DFT results

tetragonal Al2BGaN4 in I-4 by PET-MAD-S 1.6 (machine-learned potential) -> volume 9 Å³/atom
monoclinic AuI2Tl in C2/m by AM05 (remark: doubtful: it relaxed to a cell whose proportions differ from the given one's by over 8%) -> volume 42 Å³/atom
Mg6InAl in P4/mmm by hybrid DFT (HSE06) (remark: doubtful: the k-mesh, or the interpolation on it, may be too coarse) -> density of states within about 0.2 eV of the Fermi level 0.371 states/eV per atom
orthorhombic C4InScZr2 in Cmmm by DFT (r2SCAN) -> volume 13 Å³/atom
trigonal Al6AsP3Sb2 in P3m1, uniaxial [0001] strain of +1%, laterally clamped by revTPSS -> calculated smallest direct gap 0.330 eV
orthorhombic Nb3Pt2V3 in Pmm2 by DFT (r2SCAN) -> density 10.94 g/cm³, mean distance to the nearest neighbour 2.547 Å, lattice constant a 4.973 Å, lattice constant b 5.037 Å, lattice constant c 4.980 Å, mean distance from the V site to its 14 nearest neighbours 2.900 Å
tetragonal AlPtW in P4/nmm by HISS+SOC -> calculated band gap 0.0 eV
AgCuGa2O4 in P-6m2 by DFT (r2SCAN) -> mean electron mass 0.46 m_e
cubic CrF6Y in Fm-3m by PET-OMat-S (machine-learned potential) -> shear modulus (Hill average) 37.91 GPa, Young's modulus (Hill average) 99.06 GPa, elastic constant C11 226.1 GPa, elastic constant C12 15.01 GPa, elastic constant C44 15.88 GPa, Poisson's ratio (Hill average) 0.307
rhombohedral BiNaSeTe in R3m by DFT (r2SCAN) -> energy of formation -0.7 eV/atom
tetragonal Al3CoRu2 in P4/mmm by SevenNet-l3i5 (machine-learned potential) -> volume 13 Å³/atom
Al4BNPAs3 in Cm by hybrid DFT (HSE06) -> volume 18 Å³/atom
tetragonal Al2PdSrZn in I4mm by r²SCAN-L -> energy of formation -0.5 eV/atom
FeN4 in P-1, -2% biaxial strain in the (001) plane by DFT (r2SCAN) -> longest distance from N to its first shell of neighbours 1.481 Å, strain normal to the (001) plane 1.096 %
trigonal Al3As2P in P3m1, biaxially strained by +2.4% in the (0001) plane by DFT-PBEsol -> volume 23 Å³/atom
YCuSnSe2S in Cc, -1.2% biaxial strain in the (100) plane by evGW@r²SCAN -> calculated band gap 2.0 eV
tetragonal CaO2Zn in P4/mmm by AM05 -> calculated band gap 1.0 eV
cubic CsRbTe in F-43m by DFT (LDA) -> calculated band gap 1.6 eV
tetragonal Au3Bi2In in I4/mmm by DFT (r2SCAN) -> density 12.55 g/cm³, mean distance to the nearest neighbour 2.866 Å, lattice constant a 4.121 Å, lattice constant c 17.52 Å, mean distance from the In site to its 6 nearest neighbours 2.895 Å
rhombohedral As4Ir4SSe3 in R3 by PET-OMAD-S (machine-learned potential) -> bulk modulus 161 GPa
Cs4TlBr5 in I4, -0.5% biaxial strain in the (001) plane by DFT (r2SCAN) (remark: without LO-TO splitting) -> top optical phonon 88 cm-1
tetragonal Ag2Hf in P4/nmm, external pressure of 2.5 GPa by hybrid DFT (HSE06) -> volume 19 Å³/atom
hcp Ca in P63/mmc by DFT (LDA) -> density of states within about 0.4 eV of the Fermi level 1.517 states/eV per atom
orthorhombic BaCaGe6Ir2 in Amm2, external pressure of 12 GPa by hybrid DFT (HSE06) -> calculated band gap 0.0 eV